Calculated properties

According to rev-vdW-DF2, an ordered monolayer of the aminosilane C10H16F9NSi (O-H* + R-SiMe2(NMe2) → O-SiMe2R* + HNMe2, R = 1H,1H,2H,2H-perfluorohexyl) on β-Si3N4(0001) (6.0 OH/nm², 6.0 NH/nm²) (molecular coverage 2 nm⁻², 1 per periodic cell) (remark: this kind of calculation missed its lab check; such changes were mostly too negative) has a Φ_coated − Φ_uncoated (step in E_vac at zero band bending) of -0.39 eV.
According to G0W0@ωB97X-D3(BJ)//ωB97X-D3(BJ), gaseous RuCl (name: ruthenium monochloride) (remark: not checked against measurements) has an IE of occupied level 7, numbered from the top with degenerate levels merged of 12.4 eV and an IE of occupied level 8, numbered from the top with degenerate levels merged of 23.0 eV.